Calculated properties

HSE06 gives Cs2USe3 (C2/m) a calculated band-gap energy of 2.34 eV. r2SCAN predicts that Th3AlC3 (P4/mmm) has an ε_1 at 633 nm of 2.6 and an ε″(633 nm) of 14. r2SCAN gives tetragonal Ba2CaCu2CdO6 (No. 123) an energy above the ground-state hull of 80 meV/atom, a cohesion energy of 4.59 eV atom⁻¹ and a theoretical density of 5.63 g/cc. r2SCAN gives orthorhombic MnScGaS4 (No. 62) a shear elastic modulus of 34.7 GPa, a modulus of elasticity in tension of 89.7 GPa, a Poisson ratio of 0.29, a theoretical density of 3.43 g/cc, a bulk modulus under hydrostatic loading of 70.7 GPa and a universal anisotropy index A^U of 0.10. r2SCAN+rVV10 gives orthorhombic AgIn2SbTe2 (No. 36) a number of electrons in occupied 4d states per Ag atom of 9.9, an Ag 4d-band center vs. VBM (occupied states) of -4.31 eV, a number of electrons in occupied 5s states per In atom of 1.2, an In 5s-band center vs. VBM (occupied states) of -6.19 eV, a number of electrons in occupied 5p states per In atom of 1.7 and a number of electrons in occupied 5s states per Sb atom of 1.6. r2SCAN predicts that rhombohedral Li3Pd3Zn2 (No. 160) has a plasma frequency ω_p of 5.60 eV, an rms band velocity at the Fermi level of 6.91 ×10⁵ m/s, a ρ·λ of 12.1 ×10⁻¹⁶ Ω m², a min. plasma freq. of 5.56 eV, a Drude plasma energy (maximum over directions) of 5.62 eV and a ρλ product along the best axis of 11.9 ×10⁻¹⁶ Ω m². r2SCAN gives orthorhombic Sr3HgIn (No. 63) a plasma frequency ω_p of 2.67 eV, an rms band velocity at the Fermi level of 3.98 ×10⁵ m/s, a ρ·λ of 30.1 ×10⁻¹⁶ Ω m², a min. plasma freq. of 2.52 eV, a Drude plasma energy (maximum over directions) of 2.86 eV and a ρλ product along the best axis of 28.5 ×10⁻¹⁶ Ω m². r2SCAN+rVV10 predicts that monoclinic Cs3CeU2Te6 (No. 12) has an E_f of -1.40 eV atom⁻¹. HSE06 predicts that Ba2ScGaO5 (Imma) has a calculated band-gap energy of 4.42 eV. r2SCAN predicts that tetragonal Fe2CoPdPt4 (No. 99) has an elastic stiffness C11 of 400 GPa, an elastic stiffness C12 of 96.8 GPa, an elastic stiffness C13 of 173 GPa, an elastic stiffness C33 of 306 GPa, an elastic stiffness C44 of 98.9 GPa and an elastic stiffness C66 of 44.6 GPa. r2SCAN gives rhombohedral Li4CdO3 (No. 166) a volume of 9.3 Å^3/atom. r2SCAN predicts that ZrCoRhSn (F-43m) has a reflectivity at 450 nm of 47 %, a reflectivity at 550 nm of 56 %, a reflectivity at 633 nm of 50 % and a reflectivity at 650 nm of 49 %.